When Cu3In2 (space group Cmce) is calculated with BEEF-vdW (remark: doubtful: it includes the strain energy of another functional's geometry), the energy relative to the P-3m1 structure is -0.17 meV/atom.

We ran r²SCAN on Ti6In2O (space group Fm-3m, cubic) and found that its energy relative to the P-3m1 structure is 20.01 meV/atom.

When MoCoGaC (space group P63mc, hexagonal) is calculated with r²SCAN, the energy relative to the P-3m1 structure is -10.17 meV/atom.

We ran AM05 on Ge3Sn4 (space group R3c, rhombohedral) (remark: doubtful: it includes the strain energy of another functional's geometry) and found that its energy relative to the P-3m1 structure is 20.80 meV/atom.

When ZnAs2 (space group I4122) is calculated with r²SCAN, the energy relative to the P-3m1 structure is -254.4 meV/atom.

We ran GAM on NiO2 (space group Fm-3m, cubic) (remark: doubtful: it includes the strain energy of another functional's geometry) and found that its energy relative to the P-3m1 structure is 387.5 meV/atom.

We ran r²SCAN on Nb2CSe2 (space group R-3m, rhombohedral) (started as R-3m) (remark: doubtful: it includes the strain energy of another functional's geometry) and found that its energy relative to the P-3m1 structure is 1.77 meV/atom.

We ran HISS on Sr3As2 (space group Fdd2, orthorhombic) (remark: doubtful: it includes the strain energy of another functional's geometry) and found that its energy relative to the P-3m1 structure is 65.15 meV/atom.

We ran HSE on Sn3Se2Te (space group Cmc21) (remark: doubtful: it includes the strain energy of another functional's geometry) and found that its energy relative to the P-3m1 structure is 59.36 meV/atom.

When Mg2Cu (space group Fm-3m, cubic) is calculated with rSCAN (remark: doubtful: it includes the strain energy of another functional's geometry), the energy relative to the P-3m1 structure is -33.48 meV/atom.